## ZrTiSi2O8 (P1)
r²SCAN results
remark: doubtful: it includes the strain energy of another functional's geometry
ΔE_mix vs. C2 TiSiO4 and C2 ZrSiO4: 3.687 meV atom⁻¹